First-principles data

Y5BiTe4 (Immm) by r2SCAN+rVV10 => total magnetic moment per atom 0.0 Bohr magnetons per atom
Ba1 Cu2 O2 (#141) by a photodiode's simulation (drift-diffusion, with HSE06's gap and AMSET on r2SCAN's bands) => photodiode cut-off frequency 2.21 GHz, bandwidth × quantum efficiency 2.21 GHz, saturation current density J$_{sat}$ 192.5 A/cm², quantum efficiency under 193 nm illumination 100 %